Task: estimate the MACE-MPA-0 (machine-learned potential) result for Ag1 Al6 Pt1 Ru1 [P4mm].
Answer: volume per atom 18.0 Å³ per atom

Q: What does AM05 give for the point defect Vac_Ir× in Ga1 Ir2 Si1 Sr2 [P4mm] (24-atom cell)?
A: The density of electronic states g(E) within roughly 0.4 eV on either side of the Fermi level is 0.522 states/eV per atom.

Q: What does PBEsol give for an Au3 Lu1(100) slab [Pmmn] (7.4 Å film)?
A: The surface energy per unit area is 1.16 J/m^2.

Q: What does HSE06 give for Ca substituting for Cd in zinc-blende CdSe [F-43m] (1 in 16)?
A: The unit-cell edge length a is 6.171 Å, the average bond length at the dopant site (4 nearest neighbors) is 2.814 Å and the volumetric strain based on volume per atom is 1.315 %.

Task: estimate the HSE06 result for Mo1 S8 Ti2 Zr1 [C2/m].
Answer: theoretical band gap E_g 0.00 eV

Q: What does r2SCAN give for the (100) surface of Pd5Zn2Al [I4/mmm] (10.0 Å film)?
A: The electron work function is 4.51 eV.

Q: What does PBEsol give for O5 V1 Y2 [C2/c]?
A: The formation energy per atom is -3.17 eV atom⁻¹.

Q: What does r2SCAN+D3(BJ) give for the point defect Cl_Se (site 2 of 4) in Bi1 Sb3 Se4 Te2 [Cm] (1 in 12)?
A: The substitutional energy is -0.15 eV.

Task: estimate the PBEsol result for Cs1 H1 K2 O8 Se2 [Cm].
Answer: average high-frequency dielectric constant 2.566 and polarization-averaged long-wavelength refractive index 1.602

Task: estimate the PBEsol result for the point defect Vac_S× (next to 3 Li, 2 Mn and 1 Sc) in Li2 Mn1 S4 Sc1 [P2/m] (32-atom cell, from the pure elements).
Answer: formation energy E_f 1.80 eV

Q: What does r2SCAN give for the point defect Co_Cu in Cu1 Ga1 Hf2 [Fm-3m] (12.5% Co)?
A: The density of electronic states g(E) within roughly 0.4 eV on either side of the Fermi level is 0.422 states/eV per atom, the spin polarization around the Fermi energy is 1.90 %, the net μ_spin per cell is 2.221 Bohr magnetons and the maximum local spin moment is 1.797 Bohr magnetons.

Q: What does HSE06 give for a (11-20) film of As2 Mg2 Y1 (about 11 Å thick (on the ordered crystal's own axes), with In for the outermost Mg)?
A: The density of electronic states g(E) within roughly 0.2 eV on either side of the Fermi level is 0.264 states/eV per atom.

Task: estimate the r2SCAN result for the point defect Pt_In× in In2 Pt9 W1 [P4/mmm] (24-atom cell, from the pure elements).
Answer: formation energy E_f 1.83 eV

Q: What does WC give for an As2 Cu1 Lu1 Zn1(11-20) slab [P3m1] (8.1 Å film)?
A: The electron affinity is 3.56 eV.

Q: What does HISS give for the point defect Vac_Pt× in Pt6 Sb1 Zn1 [Fm-3m] (32-atom cell)?
A: The density of electronic states g(E) within roughly 0.4 eV on either side of the Fermi level is 0.376 states/eV per atom.

Q: What does HSE06 give for the point defect Se_i× in As1 Cu1 Ge1 Se1 [R3m] (28-atom cell)?
A: The density of electronic states g(E) within roughly 0.4 eV on either side of the Fermi level is 0.227 states/eV per atom.